crystal, symmetry, case, functional, remark, maximum zone-center phonon frequency (no LO-TO splitting) [cm⁻¹]
Ti4IrRh, "P4/mmm, no. 123", -, HSE06 hybrid DFT, without LO-TO splitting, 381
VB2, "R-3m, no. 166", +0.8% uniaxial strain along [0001], r2SCAN meta-GGA, without LO-TO splitting, 992